Mg$_2$BO$_3$F in Pnma, No. 62, p-type carriers | r2SCAN+SOC (remark: The holes are so heavy that they may hop rather than move in bands, which the calculation assumes) | Seebeck coefficient at 600 K (doping 1e+18 per cm³) 848 μV/K | Seebeck coefficient at 600 K (doping 1e+19 per cm³) 650 μV/K | Seebeck coefficient at 600 K (doping 1e+20 per cm³) 451 μV/K | Seebeck coefficient at 600 K (doping 1e+21 per cm³) 250 μV/K
PbSbF$_7$ in P$\bar{1}$, No. 2 | r2SCAN+rVV10 | nearest neighbours (Sb–F) 1.88 Å | nearest neighbours (Pb–F) 2.28 Å
6H-silicon carbide, p-type carriers | r2SCAN+SOC | Seebeck coefficient at 300 K (doping 1e+18 per cm³) 608 μV/K | Seebeck coefficient at 300 K (doping 1e+19 per cm³) 410 μV/K | Seebeck coefficient at 300 K (doping 1e+20 per cm³) 215 μV/K | Seebeck coefficient at 300 K (doping 1e+21 per cm³) 58 μV/K
Ag2GeSeS2 in Cmc21, holes | r2SCAN+SOC (remark: The undoped crystal's own electrons and holes change the coefficient by 10 μV/K or more up to 10¹⁹ per cm³ at 900 K, and the second set's often at heavier doping and lower temperature too. Those values hang on the gap, and on giving electrons and holes the same relaxation time. r2SCAN usually makes a gap too narrow. HSE06 gives these bands a gap of 1.45 eV) | highest power factor over relaxation time (300 K) 11 ×10¹⁰ W/(m K² s) | highest power factor over relaxation time (600 K) 26 ×10¹⁰ W/(m K² s) | highest power factor over relaxation time (900 K) 37 ×10¹⁰ W/(m K² s)
CaP (calcium monophosphide) in P$\bar{6}$2m, No. 189, p-type carriers | HSE06+SOC | Seebeck coefficient at 300 K (doping 1e+18 per cm³) 447 μV/K | Seebeck coefficient at 300 K (doping 1e+19 per cm³) 258 μV/K | Seebeck coefficient at 300 K (doping 1e+20 per cm³) 106 μV/K | Seebeck coefficient at 300 K (doping 1e+21 per cm³) 27 μV/K
lammerite (copper(II) arsenate) in P2$_1$/c, No. 14 | HSE | electronic permittivity 3.72 | refractive index 1.93 | birefringence 0.083 | reflectance below the gap 0.100 | electronic polarisability 16.8 Å³ per formula unit [expt.: refractive index = 1.9 (lammerite, at 589 nm)]
HoLiO$_2$ in P2$_1$/c, No. 14, p-type carriers | HSE | Seebeck coefficient at 600 K (doping 1e+18 per cm³) 811 μV/K | Seebeck coefficient at 600 K (doping 1e+19 per cm³) 612 μV/K | Seebeck coefficient at 600 K (doping 1e+20 per cm³) 414 μV/K | Seebeck coefficient at 600 K (doping 1e+21 per cm³) 216 μV/K
Ag$_2$GeF$_6$ (silver hexafluorogermanate) in P2$_1$/c, No. 14, conduction electrons | HSE06+SOC | highest power factor over relaxation time (300 K) 3.1 ×10¹⁰ W/(m K² s) | highest power factor over relaxation time (600 K) 8.6 ×10¹⁰ W/(m K² s) | highest power factor over relaxation time (900 K) 16 ×10¹⁰ W/(m K² s)
CrGe$_2$F$_6$ in C2/c, No. 15 | r2SCAN+U+rVV10 and HSE06 | electronic permittivity 2.51 | ionic permittivity 4.82 | refractive index 1.58 | birefringence 0.052 | reflectance below the gap 0.051 | electronic polarisability 11.8 Å³ per formula unit
AgZnPO$_4$ (silver zinc phosphate) in P2$_1$/c, No. 14 | r²SCAN | strongest Raman line 962 cm-1 | strongest Raman line percent of area 32 | strongest Raman line efficiency 67 ×10⁻⁹ per cm per sr | total Raman efficiency 210 ×10⁻⁹ per cm per sr | mean electronic permittivity 2.95
CuSrBaO$_3$ in C2/m, No. 12 | r²SCAN | energy of formation -2.25 eV per atom
Ba3InCl3F6 in P63/m | r²SCAN | highest phonon frequency 460 cm-1 | mean phonon frequency 190 cm-1 | Debye temperature of the mean phonon frequency 364 K | widest phonon gap 51 cm-1 | zero point energy 35.3 meV/atom | isochoric specific heat at 298 K 0.398 J/(g K)
Sn$_2$Zn$_2$Ba in P4/nmm, No. 129 | r²SCAN | mean linear thermal expansion (100 K) 14.9 ppm/K | mean linear thermal expansion (200 K) 17.5 ppm/K | mean linear thermal expansion (300 K) 18.1 ppm/K | mean linear thermal expansion (400 K) 18.3 ppm/K | mean linear thermal expansion (500 K) 18.4 ppm/K | mean linear thermal expansion (700 K) 18.6 ppm/K
Na$_3$GaH$_2$P$_2$O$_9$ in C2/m, No. 12, p-type carriers | r2SCAN+SOC (remark: The holes are so heavy that they may hop rather than move in bands, which the calculation assumes) | highest power factor over relaxation time (300 K) 1.3 ×10¹⁰ W/(m K² s) | highest power factor over relaxation time (600 K) 1.0 ×10¹⁰ W/(m K² s) | highest power factor over relaxation time (900 K) 1.4 ×10¹⁰ W/(m K² s)
YbCaH$_2$Cl$_2$ in P4mm, No. 99, at a temperature of 300 K | r²SCAN | frequency below which heat is carried in 100 nm grains (50%) 70 cm-1 | frequency below which heat is carried in 100 nm grains (90%) 189 cm-1
WGd$_3$O$_6$Cl$_3$ in P6$_3$/m, No. 176, at a temperature of 300 K | r²SCAN | lattice thermal conductivity 2.1 W/(m K) | isotopically pure lattice thermal conductivity 2.1 W/(m K) | lattice thermal conductivity in 100 nm grains 1.7 W/(m K) | lattice thermal diffusivity 0.91 mm²/s | isochoric heat capacity 2.31 MJ/(m³ K) | heat capacity weighted anharmonic linewidth percent of frequency 2.9